Calculated properties

Formula  Symmetry  Theory  Remark  Heat of formation [eV atom⁻¹]
tetragonal CaMgLaAg  P4mm  WC  doubtful: it includes the strain energy of another functional's geometry  -0.18
trigonal Cd3SSe2  P31m  DFT (PBEsol)  -  -0.59